According to r2SCAN on HSE06 geometries, Os replacing Hf in monoclinic HfO2 [P2_1/c, No. 14] (charge +3, spin 1/2, about C1 symmetry) has a net spin on all the Hf atoms of 0.01 electrons, a net spin on all the O atoms of 0.36 electrons and a net spin on all the Os atoms of 0.62 electrons.
According to HSE06, a Ga vacancy near the interface of HfO2 on GaN(0001) (3.5 Å into the GaN from interface 1, the Ga face, (0001), of GaN against HfO2, at a site bonded to 4 N, Fermi level at the VBM of GaN, against α-Ga) (remark: one site in one model; the defect moves or rebonds away from this site; includes a wider rearrangement of the stack; a hybrid's energy for a metal is a doubtful reference; not checked against measurements) has a formation energy (charge +3) of 1.96 eV and a formation energy (charge +2) of 3.28 eV.
At the optB88-vdW//rev-vdW-DF2 level, N2 adsorbed on a silicon-terminated NbSi2(10-12) slab precovered with 5.9 nitrogen atoms per nm² (1.53 nm² cell) (remark: the same calculation in rev-vdW-DF2 missed its lab check on clean surfaces; the surface itself rearranges; the layer rearranges into a lower form than its reference) shows an adsorption energy (negative if bound) of -0.18 eV and a change in adsorption energy from the clean surface (positive if weaker) of 0.26 eV.
According to PBEsol, the band of the symmetric C-H stretch of CH3 bonded to O (2 modes per cell) at the reacting site after the step O-Hf(OMe)3* → O-HfH(OMe)2* + H2C=O (earlier: Hf(OMe)4 monomer binds at O-H and loses OMe as MeOH) on hydroxylated α-cristobalite SiO2(101) (single silanols, 4.9 OH/nm²) (1.6 nm² cell) (remark: not checked against measurements; another conformer than in r2SCAN+rVV10; the product may have lower forms; rough, from few k-points) has an infrared intensity (per cell, summed over both in-plane directions) of 64 km/mol.
According to LAK on r2SCAN geometries, an In atom (bonded to 6 O and 1 H; to 6 O without the defect; 1.97 Å from the defect) at interstitial H (charge -1; as H on metal; nearest metals Zn at 1.7 Å, In at 2.0 Å, Zn at 2.8 Å, In at 3.3 Å and Zn at 3.4 Å) in amorphous multicomponent oxide with In, Ga and Zn cations in a mole ratio of 1:1:4 (remark: such values missed their lab check, which had only other elements; a learned potential made the glass; usually not the lowest form at this charge) has a quadrupole coupling C_Q of ¹¹⁵In of 158 MHz.
At the r2SCAN+rVV10//rev-vdW-DF2 level, the reaction Ti(CH3)2Cp2* → Ti(CH3)Cp2* + CH3* on Si/Ti-terminated Ti5Si3(0001) (remark: the same calculation in rev-vdW-DF2 missed its lab check; run without spin, with rev-vdW-DF2's change with spin added; the program warned about an electronic state) shows an activation barrier from the adsorbed reactant of 0.90 eV and an energy of the transition state relative to the gas-phase reactant of -1.02 eV.
According to r2SCAN, an O atom (bonded to 2 Ga and 2 Zn; to 1 In, 2 Ga and 1 Zn without the defect; 3.68 Å from the defect) at an O vacancy holding one H (charge -1; as H on metal; the missing O was bonded to 2 In, 1 Ga and 1 Zn; nearest metals In at 1.7 Å, Zn at 2.2 Å, Ga at 2.3 Å, In at 3.1 Å and Ga at 3.4 Å) in amorphous multicomponent oxide with In, Ga and Zn cations in a mole ratio of 2:3:1 (remark: such values missed their lab check; a learned potential made the glass; it may ionize in a larger cell; metals trap two of the electrons, and in HSE06 such forms are almost never as stable as charge +1; the sign means little, as η is near 1) has a quadrupole coupling C_Q of ¹⁷O of 2.72 MHz and a field-gradient asymmetry η of 1.
At the PBEsol level, the titanium-containing Σ = 5 (001) twist boundary in face-centred cubic Ir (1.35 solute atoms per nm²) (remark: the same calculation in r2SCAN missed its lab check) shows a segregation energy from its most stable site in bulk Ir (negative if bound) (most stable site) of -0.18 eV.
According to r2SCAN, grain boundary diffusion of O along the Σ5 (210)[001] symmetric tilt grain boundary in fcc Ag (remark: this method missed its lab check) has a migration barrier of the interstitial O (along [001]) of 0.22 eV and a migration barrier of the interstitial O (along [1-20]) of 0.30 eV.
According to r2SCAN, N substituting for O near the a-Al2O3/a-InGa3Zn2O8 interface (0.2 Å into the amorphous InGa3Zn2O8 from interface 1, at a site bonded to 1 Al + 1 Ga + 1 Zn) (remark: one site in one model; the glass itself may hold the carrier; the same calculation in HSE06 missed its lab check) has a transition level above valence band of amorphous InGa3Zn2O8 (0/-1) of 1.59 eV.
At the r2SCAN level, F on O's site next to P on Si's site in HfSiO4 [I41/amd] (charge 0) (remark: such values missed their lab check) shows an initial-state O 1s binding-energy shift from the perfect crystal (mean over 2 atoms 3.8 Å from the defect's centre, the lower in value of 2 sorts there) of -0.25 eV, an initial-state O 1s binding-energy shift from the perfect crystal (one atom 3.8 Å from the defect's centre, the higher in value of 2 sorts there) of -0.03 eV, an initial-state O 1s binding-energy shift from the perfect crystal (one atom 5.3 Å from the defect's centre, the lower in value of 2 sorts there) of -0.51 eV and an initial-state O 1s binding-energy shift from the perfect crystal (one atom 5.3 Å from the defect's centre, the higher in value of 2 sorts there) of 0.19 eV.
At the HSE06 level, a substitutional O dopant paired with a substitutional Sn dopant in C [Fd-3m, No. 227] (charge -1, spin 1/2, about C1 symmetry, nucleus: C with 1 O at 1.30 Å and 3 C at 1.50 to 1.55 Å, 3.06 Å from the atom with the most spin) shows a principal ¹³C hyperfine value (smallest in size) of 23.3 MHz, a principal ¹³C hyperfine value (middle in size) of 23.6 MHz, a principal ¹³C hyperfine value (largest in size) of 39.4 MHz and a core-polarization part of the isotropic ¹³C hyperfine coupling of -4.87 MHz.